Calculated properties

- AlCuNi$_{2}$ in P4/mmm, tetragonal: EAM (force field) (remark: doubtful: it relaxed to a cell whose proportions differ from the given one's by over 8%; without LO-TO splitting) highest zone-center phonon 319 cm-1
- Al$_{2}$MnB$_{2}$ in P4/mbm, tetragonal: DFT-PBEsol formation energy -0.2 eV/atom
- Ag$_{2}$InYBa$_{2}$S$_{2}$Se$_{4}$ in C2/m, monoclinic, -0.75% uniaxial deformation along [100]: DFT-r2SCAN calculated smallest direct gap 0.944 eV
- SnCo$_{2}$Ni$_{5}$ in I4/mmm, tetragonal, 2.5 GPa: MACE-MPA-0 (machine-learned potential) volume 12 Å³/atom
- TiNbN in P4/nmm: vdW-DF-cx volume 13 Å³/atom
- GdH$_{3}$ in P6$_{3}$/mmc, hexagonal, +1% (0001) biaxial strain: DFT-PBEsol density of states within about 0.2 eV of the Fermi level 0.039 states/eV per atom, spin polarisation near the Fermi level 33.29 %, largest spin moment on one atom 6.800 μB, energy relative to the unstrained cell 1.302 meV/atom, mean in-plane stress, positive in tension 2.479 GPa
- Al$_{3}$NiPt$_{2}$ in I$\bar{4}$2d, tetragonal: DFT-r2SCAN calculated band gap 0.0 eV
- ordered Hg$_{0.375}$Zn$_{0.625}$S$_{0.75}$Se$_{0.25}$ in P3m1, trigonal, +1.6% (0001) biaxial strain: DFT-HSE06 calculated smallest direct gap 0.840 eV
- O1-NiO$_{2}$ in P$\bar{3}$m1, trigonal: HSE06+D3(BJ) calculated band gap 2.3 eV
- SnCdAg$_{2}$STe$_{3}$ in P1, triclinic: HISS+SOC (remark: doubtful: it includes the strain energy of another functional's geometry) energy relative to the Cm order with 67% unlike pairs -7.123 meV/atom
- Sn$_{2}$ScLa$_{2}$ in Immm, orthorhombic: DFT-r2SCAN volume 31 Å³/atom
- Bi$_{2}$InZn$_{2}$ in I4/mmm, tetragonal: DFT (LDA) density of states within about 0.2 eV of the Fermi level 0.351 states/eV per atom